DFT results

- amorphous As2Se3, reaction Se-Se + HF → Se-F + H-Se of one molecule with one Se-Se bond, at one 2.33 Å bond picked as typical, with the attacked Se bonded to 1 Se and 1 As, and the leaving Se to 1 Se and 1 As at an angle of 103° to the bond, at the transition state: r2SCAN+rVV10 (remark: a learned potential made the glass; the highest of 2 saddles) imaginary wavenumber with the rest of the glass held still 55 cm-1, distance from the attacked Se to the leaving Se 3.31 Å, distance from the attacked Se to the molecule's F 2.16 Å, distance from the molecule's F to the transferred H 2.58 Å, distance from the leaving Se to the transferred H 1.50 Å
- amorphous LaAlO3, reaction Al-O + CH3OH → Al-OCH3 + H-O of one molecule with one Al-O bond, at one 1.75 Å bond picked as typical, with the attacked Al bonded to 4 O, and the leaving O to 2 Al and 2 La at angles of 85°, 121° and 126° to the bond, at the transition state: r2SCAN+rVV10 (remark: a learned potential made the glass; other bonds change too; the attacked bond doesn't fully break; a higher saddle may lie on the way) imaginary wavenumber with the rest of the glass held still 151 cm-1, distance from the attacked Al to the leaving O 1.83 Å, distance from the attacked Al to the molecule's O 2.18 Å, distance from the molecule's O to the transferred H 1.98 Å, distance from the leaving O to the transferred H 0.97 Å
- amorphous silicon oxycarbide with 9% C and no H (modelled as Si42C10O64), reaction Si-O + CH3OH → Si-OCH3 + H-O of one molecule with one Si-O bond, at one 1.66 Å bond picked as typical, with the attacked Si bonded to 3 O and 1 C, and the leaving O to 2 Si at an angle of 129° to the bond, at the transition state: r2SCAN+rVV10 (remark: the glass is a bond-switching model) imaginary wavenumber with the rest of the glass held still 631 cm-1, distance from the attacked Si to the leaving O 2.01 Å, distance from the attacked Si to the molecule's O 1.83 Å, distance from the molecule's O to the transferred H 1.26 Å, distance from the leaving O to the transferred H 1.13 Å
- silicon-rich amorphous SiN:H containing 13 at.% hydrogen (modeled as Si₅₂N₅₆H₁₆), reaction Si-Si + H2 → Si-H + H-Si of one molecule with one Si-Si bond, at one 2.26 Å bond picked for a low transition state, with the attacked Si bonded to 3 N and 1 Si, and the leaving Si to 3 N and 1 Si at angles of 96°, 109° and 122° to the bond, at the transition state: r2SCAN+rVV10 (remark: the glass is a bond-switching model; a higher saddle may lie on the way) imaginary wavenumber with the rest of the glass held still 1320 cm-1, distance from the attacked Si to the leaving Si 2.76 Å, distance from the attacked Si to the molecule's attacking H 1.49 Å, distance from the molecule's attacking H to the transferred H 3.04 Å, distance from the leaving Si to the transferred H 1.93 Å
- hydrogenated amorphous silicon carbide (SiC:H) with 42% H (modelled as Si40C44H60), reaction Si-H + CH3OH → Si-OCH3 + H2 of one molecule with one Si-H bond, at one 1.5 Å bond picked for a low transition state and for a low product, with the attacked Si bonded to 1 H and 3 C, and the leaving H to 1 Si, at the transition state: r2SCAN+rVV10 (remark: the glass is a bond-switching model) imaginary wavenumber with the rest of the glass held still 1000 cm-1, distance from the attacked Si to the leaving H 1.73 Å, distance from the attacked Si to the molecule's O 1.93 Å, distance from the molecule's O to the transferred H 1.15 Å, distance from the leaving H to the transferred H 1.06 Å
- glassy GeSe₂, reaction Ge-Se + H2S → Ge-SH + H-Se of one molecule with one Ge-Se bond, at one typical 2.36 Å bond of the attacked GeSe4 unit, leaving Se shared by 2 Ge with a bond angle of 102°, transition-state values: r2SCAN+rVV10 (remark: a learned potential made the glass) imaginary wavenumber with the rest of the glass held still 136 cm-1, distance from the attacked Ge to the leaving Se 2.84 Å, distance from the attacked Ge to the molecule's S 2.36 Å, distance from the molecule's S to the transferred H 1.45 Å, distance from the leaving Se to the transferred H 2.01 Å
- glassy Al₂SiO₅, reaction Al-O + HCl → Al-Cl + H-O of one molecule with one Al-O bond, one representative 1.75 Å bond, the attacked aluminum having 4 O neighbours and the leaving O having 1 Si and 2 Al neighbours at 116° and 150° from the bond, at the transition state: r2SCAN+rVV10 (remark: a learned potential made the glass; the attacked bond doesn't fully break; a higher saddle may lie on the way) imaginary wavenumber with the rest of the glass held still 321 cm-1, distance from the attacked Al to the leaving O 1.92 Å, distance from the attacked Al to the molecule's Cl 2.25 Å, distance from the molecule's Cl to the transferred H 1.38 Å, distance from the leaving O to the transferred H 1.31 Å
- glassy Zn₂SiO₄, reaction Zn-O + NH3 → Zn-NH2 + H-O of one molecule with one Zn-O bond, at one 2.01 Å bond picked for a low transition state and for a low product, with the attacked Zn bonded to 4 O, and the leaving O to 1 Si and 2 Zn at angles of 94° and 143° to the bond, at the transition state: r2SCAN+rVV10 (remark: a learned potential made the glass; other bonds change too; leaves out any barrier to the bond's final parting) imaginary wavenumber with the rest of the glass held still 18 cm-1, distance from the attacked Zn to the leaving O 2.48 Å, distance from the attacked Zn to the molecule's N 2.17 Å, distance from the molecule's N to the transferred H 1.54 Å, distance from the leaving O to the transferred H 1.07 Å